DFT results

InAs(110) surface without adsorbates, reaction PH2C(CH3)3(g) → PHC(CH3)3* + H* (dissociative adsorption; PHC(CH3)3 goes to the In atom and H to the As atom) at two bonded surface atoms (bare In and bare As), 1.57 nm² simulation cell
functional: ωB97M-V//r2SCAN+rVV10
remark: not checked against measurements
adsorption energy prior to reaction, negative for binding: -1.13 eV
energy of reaction, from isolated reactants to product: -0.61 eV

TiN(100) surface without adsorbates, reaction Ti(OiPr)4 → Ti(OiPr)3* + OiPr* (dissociative adsorption), 1.16 nm² simulation cell
functional: rev-vdW-DF2//r2SCAN+rVV10
remark: not checked against measurements
adsorption energy prior to reaction, negative for binding: -3.79 eV

chlorinated α-Al2O3 (0001) surface with 5.1 terminal Cl and 5.1 bridging OH groups per square nanometre, reaction O-H* + SiH3(NiPr2) → O-SiH3* + HNiPr2 (first ligand exchange), 1.37 nm² simulation cell
functional: RPBE//r2SCAN+rVV10
remark: not checked against measurements
adsorption energy prior to reaction, negative for binding: 0.29 eV
reaction energy from separated reactants to separated products: 0.87 eV
overall reaction energy at the best site found, separated reactants to separated products: 0.82 eV

dimer-reconstructed Si(100)-(2×1) surface with each dimer atom capped by one Cl, etch step Cl(g) → Cl (on its neighbour Si), with none of the surface's bonds parted (the first reaction of Cl• near the Si-Si back bond of (*Si)2(*SiCl)SiCl; doped with As; As in place of a subsurface Si, two bonds from the site), in-plane supercell area: 1.18 nm2
functional: RPBE//r2SCAN+rVV10
remark: not checked against measurements; without the halogen atom's spin-orbit coupling
pre-reaction adsorption energy, negative for a bound state: -0.63 eV

H-covered 3C-SiC(001)(2×1), reaction NH3(g) + H* → NH2* + H2(g) (exchange with a surface group; the two bonds swap partners) at a surface Si atom, 1.52 nm² simulation cell
functional: r2SCAN+rVV10
remark: not checked against measurements
adsorption energy prior to reaction, negative for binding: -0.23 eV
reaction energy from separated reactants to separated products: -0.34 eV
E_rxn with the gaseous product still adsorbed, relative to the separated reactants: -0.38 eV
energy required to desorb the gaseous product: 0.04 eV

hydroxylated monoclinic HfO2(001), with 7.6 bridging OH per nm², reaction O-H* + SiH(NMe2)3 → O-SiH(NMe2)2* + HNMe2 (first ligand exchange), 1.06 nm² cell
functional: HSE06-D3(BJ)//r2SCAN+rVV10
remark: not checked against measurements
adsorption energy prior to reaction (negative values indicate binding): -1.24 eV
reaction energy from separated reactants to separated products: 0.03 eV
reaction energy ΔE at the best site sampled, with reactants and products at infinite separation: -1.50 eV
net energy change for adsorption plus surface reaction, starting from separated reactants and excluding product desorption: -1.22 eV
ΔE_des (gaseous product): 1.25 eV

(0001) surface of β-Si3N4 covered with 6.0 F/nm² and 6.0 NH/nm², ligand transfer F* + Hhfac → hfac* + HF, which hands hfac to a top Si atom (originally bonded to 3 N and 1 F), in-plane supercell area: 1.50 nm2
functional: rev-vdW-DF2//r2SCAN+rVV10
remark: not checked against measurements
pre-reaction adsorption energy, negative for a bound state: -0.46 eV
energy change from the separated reactants to the products as adsorbed, desorption not included: 0.51 eV
energy of the separated products relative to the separated reactants, in the most stable surface configuration found: 0.70 eV

(101) surface of α-cristobalite SiO2 with 4.9 Q³ silanols per nm², reaction O-Ta(OEt)4* + H2O → O-Ta(OH)(OEt)3* + EtOH (co-reactant's ligand exchange; following O-H* + Ta(OEt)5 → O-Ta(OEt)4* + EtOH; the grafted Ta is bonded to one O and one OH of the surface), computational cell spanning 1.63 nm^2
functional: rev-vdW-DF2//r2SCAN+rVV10
remark: not checked against measurements
adsorption energy prior to reaction (negative values indicate binding): -0.82 eV
reaction energy from separated reactants to separated products: 0.62 eV
reaction energy ΔE at the best site sampled, with reactants and products at infinite separation: 0.11 eV
net energy change for adsorption plus surface reaction, starting from separated reactants and excluding product desorption: -0.54 eV
ΔE_des (gaseous product): 1.16 eV